First-principles data

[r²SCAN] trigonal Ca₄LaSr₂ (space group P3m1), (11-20) facet, 3.9 Å thick film: vacuum work function = 2.7 eV